Computed values

PBEsol predicts that NaGaS2 in P-3m1 (remark: without LO-TO splitting) has a highest optical phonon frequency at Γ of 314 1/cm.